First-principles data

Formula, Symmetry, System, Functional, Remark, Photon energy at which absorption reaches 1 per μm [eV]
tetragonal AgIn2SbTe2, I-4m2, -, "r²SCAN with independent particles and HSE06's gap, where absorption reaches 1 per μm", -, 0.70
tetragonal LiSiBO4, I-4, "gap: HSE06, wavelength: 589, thickness: 500", "r²SCAN+rVV10 with independent particles and HSE06's gap, where absorption reaches 1 per μm", "by direct transitions alone, 0.56 eV above the indirect gap", 9.21
Na5AsSe4Br2, Amm2, "gap: G0W0, wavelength: 589, thickness: 500", "r²SCAN with independent particles and G0W0's gap, where absorption reaches 1 per μm", 0.50 eV above the gap, 3.65
orthorhombic Ca5Ga2As6, Pbam, "gap: HSE06, wavelength: 1100, thickness: 500", "r²SCAN with independent particles and HSE06's gap, where absorption reaches 1 per μm", 0.62 eV above the gap, 1.33